Simulation summary

Crystal; Space group; Theory; Computed band gap [eV]
Ba₂Sr₄Pb₂NF; #65; r2SCAN+rVV10; 0.00
BaVO₃; #139; r2SCANh; 0.47
Mn₂TcO₆; #162; r2SCANh; 1.94
Sb₂B₃N₃TeI; #150; r2SCAN+rVV10; 0.98
Ca₄Fe₅VO₁₄; #28; HSE06; 3.12
nickel rhodite; #109; r2SCAN+U; 1.13
Y₃InN₄; #166; HSE06; 1.87
LiNO3; P4332; HSE06; 5.89
ZrMo2O8; C2/m; GW (G0W0@r2SCAN); 4.84
ScAlSiO₅; #61; r²SCAN; 4.96
NbFe₂Rh₃; #164; r²SCAN; 0.00
Al₂NbO₅; #2; r²SCAN; 0.91
Y₂AgCuO₄; #13; r²SCAN; 1.12
Ni₂AlSi; #194; r²SCAN; 0.00
Mn₆P₂Te₃; #67; r2SCAN+rVV10; 0.90
MoB2O6; Pmn21; HSE06; 4.07